the gas-phase reaction TiBr4 + NH3 → TiBr3(NH2) + HBr by ωB97M(2)//PBE0-D3(BJ) (remark: not checked against measurements; the barrier from the reactants' complex may be much higher) -> activation enthalpy at 298 K (one step, from separated reactants) 91.8 kJ/mol
amorphous InGaZnO4 with 6.9 OH per nm², reaction OH* + N2H4 → NHNH2* + H2O (surface group's replacement), 1.16 nm² cell by transition-state theory on r²SCAN+rVV10 (remark: not checked against measurements; a higher saddle may lie on the way; one patch of a glass that a learned potential made; the barrier may be largely the molecule's release from another site; the products lie above the transition state) -> log10 of the rate of crossing the barrier in s⁻¹ (from the gas at 1 Torr, per free site, 300 °C) 4.2, log10 of the rate of crossing the barrier in s⁻¹ (from the gas at 1 Torr, per free site, 400 °C) 3.7, log10 of the rate constant of crossing the barrier in s⁻¹ (from the adsorbed state, 100 °C) 0.2, log10 of the rate constant of crossing the barrier in s⁻¹ (from the adsorbed state, 200 °C) 2.8, log10 of the rate constant of crossing the barrier in s⁻¹ (from the adsorbed state, 300 °C) 4.5, log10 of the rate constant of crossing the barrier in s⁻¹ (from the adsorbed state, 400 °C) 5.7
the gas-phase dissociative ionization e⁻ + InH(OH2) → In(OH2) + H⁺ + 2 e⁻ by B2GP-PLYP-D3(BJ)//ωB97X-D3(BJ) (remark: not checked against measurements) -> thermochemical threshold energy at 0 K 16.08 eV
the reaction SiCl2N(C(CH3)(NCH3))(CH3)* → Me-amd* + SiCl2* on Co/Si-terminated CoSi(100), Me-amd: N,N'-dimethylacetamidinate by harmonic transition-state theory on rev-vdW-DF2 (remark: this method missed its lab check on barriers) -> log10 of the forward rate constant in s⁻¹ (200 °C) 7.3, log10 of the forward rate constant in s⁻¹ (300 °C) 8.3, log10 of the forward rate constant in s⁻¹ (400 °C) 9.0, log10 of the backward rate constant in s⁻¹ (300 °C, per site at unit coverages) 8.5